Calculated properties

Crystal & Symmetry & System & Theory & Remark & Result \\
\hline
•N≡Ga3 dangling bond with the N replaced by S, near the interface of SiO2 on polar-face Al0.25Ga0.75N & - & 1.1 Å from the SiO2/N-face Al0.25Ga0.75N(000-1) interface (interface 2), on the Al0.25Ga0.75N side & TASK & one site in one model; a metastable level in HSE06; the same calculation in HSE06 missed its lab check & E(+1/0) − E_V, with E_V of Al0.25Ga0.75N 0.07 eV \\
one Pd_Si substitutional defect at 0.3 Å depth under the C49-TiSi2(021) surface with Si termination & - & axes a < c < b & r²SCAN+rVV10 on rescaled rev-vdW-DF2 geometries & the same calculation in rev-vdW-DF2 missed its lab check on pure metals; the real surface would probably be partly covered by its own adatoms & substitution energy of Pd for Si relative to bulk Pd and bulk Si -0.33 eV; segregation energy relative to the equivalent site 5.1 Å below the surface (negative if this site is favored) -0.42 eV \\
hydroxylated α-cristobalite SiO2(101) (single silanols, 4.9 OH/nm²) & - & reaction O-SiH2(NHtBu)* + iPrOH → O-SiH2(OiPr)* + tBuNH2 (co-reactant's ligand exchange; following O-H* + SiH2(NHtBu)2 → O-SiH2(NHtBu)* + tBuNH2; the grafted Si is bonded to one O of the surface), slab area 1.63 nm² per cell & r²SCAN+rVV10 & charges from the smooth valence density & net Bader charge of the reacting Si at the TS 2.93 e; net Bader charge of the reacting N at the TS -1.46 e \\
tetragonal TiAl & P4/mmm & freestanding 1.01-nm-diameter nanowire oriented along the [100] direction, 4-atom-cell indexing, 20-atom axial period of stoichiometry Al10Ti10 & r2SCAN meta-GGA & - & N_broken/N_bulk for bonds no longer than 3.37 Å in the ideal cut 28 %; ratio of undercoordinated to total atoms N_uc/N_tot for the ideal bulk truncation 80 % \\
decomposition of Co(CO)3(NO)* to Co(CO)3* + NO* on the (100) face of CoSi terminated by both cobalt and silicon and carrying 20.5 Co adatoms per square nanometer & - & cell cross-section 1.17 nm^2 & optB88-vdW//rev-vdW-DF2 & the same calculation in rev-vdW-DF2 missed its lab check on clean surfaces' barriers; an adsorbed state may be short-lived; it may split as it lands & activation barrier relative to the adsorbed reactant 0.21 eV \\
Mg-substituted 4H-SiC (P63mc, 6.25% of C atoms replaced, dopant density 3.0×10²¹ cm⁻³) & - & periodic array of neutral dopants, site beside 4 Si (quasi-cubic), at the undoped r2SCAN lattice, site symmetry 1, no spin-orbit coupling & LAK on r²SCAN geometries & not checked against measurements; the structure may be peculiar to so small a cell; another form is close in energy, and other methods may prefer it & band velocity relative to the undoped band's, corrected for the dopant array's band folding, valence band, at the level one hole per dopant would reach 0.81; retained unfolding weight (valence band, at the level for 1 hole per dopant) 63 %; Mg contribution to the valence band at the one-hole-per-dopant level 0.1 %; undoped-host share of the valence band on the replaced atom at the Fermi level for one hole per dopant 4.3 % \\
Rh(111) (clean) & - & band of the Rh-O stretch of O bonded to Mo and Rh (2 modes per cell) at the reacting site after the step MoO2Cl2 → MoO2Cl* + Cl*, supercell cross-section 1.0 nm² & r²SCAN+rVV10 & such values missed their lab check in r2SCAN+rVV10; the product may have lower forms & harmonic vibrational frequency of the band's lowest mode 347 cm-1; upper end of the band's harmonic frequency range 375 cm-1 \\
amorphous In-Zn oxide (In:Zn = 2:1) & - & Zn atom (bonded to 4 O; 3.54 Å from the defect) at an O vacancy (charge 0; the missing O was bonded to 1 In and 2 Zn; nearest metals Zn at 1.7 Å, In at 1.8 Å, Zn at 2.4 Å, In at 3.5 Å and In at 3.5 Å) & HSE06 on r²SCAN geometries & such values missed their lab check; a learned potential made the glass; includes a lasting rearrangement of the glass & ⁶⁷Zn NMR quadrupolar coupling parameter C_Q 17.1 MHz \\
zinc-blende Si0.5Ge0.5 & F-43m & Ag_{Si}, chemically ordered alloy, spin-1 defect in charge state +1 with nearly Cs symmetry & HSE06 hybrid DFT & - & total spin population on the Ag atoms 0.28 electrons; total spin population on the Ge atoms 1.23 electrons; total spin population on the Si atoms 0.49 electrons \\
bimolecular gas-phase abstraction step GeH3 + HfCl4 → GeH3Cl + HfCl3 & - & - & ωB97M-V//ωB97X-D3(BJ) & this method missed its lab check on activation energies; the saddle lies below the separated products; a lower saddle may exist; strong spin-orbit coupling is left out & Δ‡H at 298 K (doublet PES, referenced to separated reactants) 64.0 kJ mol⁻¹ \\
amorphous In-Zn-O with In:Zn = 5:1 & - & O atom (bonded to 2 In and 1 Zn; 3.46 Å from the defect) at an O vacancy (charge +2; the missing O was bonded to 4 In; nearest metals In at 2.3 Å, In at 2.7 Å, In at 2.7 Å, In at 2.8 Å and In at 3.4 Å) & r2SCAN meta-GGA & not checked against measurements; a learned potential made the glass; without the cell's charged background, about 0.2 eV higher per unit of positive charge; with the core hole its sign may differ & initial-state O 1s binding energy relative to the average for oxygen in the defect-free film 0.41 eV; O 1s binding energy shift in the initial-state approximation, relative to the same atom without the defect 0.02 eV \\
Sn-alloyed polar Pca2₁ ZrO2 with Sn on 6.25% of cation sites & - & film orientation (001), biaxial strain 0%, alloy model: one Zr30Sn2O64 SQS, domain state: single, tensor axes: 1 = long axis, 3 = P direction from the fluorite reference & r²SCAN+rVV10 & not checked against measurements & effective d33 of a film clamped by its substrate, along the film normal -5.67 pm/V \\
cubic MgO & Fm-3m & Ni_{Mg}, ground-state structure at each charge state q & DD-r²SCAN & not checked against measurements & (+1/0) defect level above the top of the valence band 1.51 eV; rate of change with pressure of E_T − E_V for the (+1/0) level 10 meV/GPa; pressure derivative of the (+1/0) level depth below the conduction-band minimum 55 meV/GPa \\
pristine α-Al2O3(1-102) & - & etch step CH2F2(g) → CH2F (on 1 Al and 1 O) + F (on 1 Al) (CH2F2 breaking its C-F bond), supercell cross-section 1.22 nm² & r²SCAN+rVV10 & - & slab HOMO energy vs. vacuum before the reaction step -6.57 eV; lowest unoccupied level of the slab relative to the vacuum level before reaction -1.81 eV; transition-state shift in the cell's outward dipole moment, referenced to the surface before the step 0.10 e Å \\
β-Si3N4(0001) surface terminated with 6.0 NH2 and 6.0 NH per nm² & - & band of the Si-N stretch of NH2 bonded to Hf and Si (the lower in wavenumber of 2 such; one mode per cell) at the reacting site after the step N-H* + N-Hf(NH2)3* → (N)2Hf(NH2)2* + NH3 (earlier: HfCl4 binds at N-H and loses Cl as HCl, then NH3 replaces the grafted group's Cl with NH2, releasing HCl (three times)), supercell cross-section 1.5 nm² & r²SCAN+rVV10 & not checked against measurements; the product may have lower forms & infrared intensity per cell for polarization perpendicular to the surface 19 km/mol \\
GeCl2I2 + HI → GeClI3 + HCl protolysis transition state in the gas phase & - & reaction path with spin multiplicity 1 & ωB97X-D3(BJ) & - & r_H–Cl (forming bond) 1.45 Å; Mayer bond order (MBO) of the H–Cl bond being formed 0.59 \\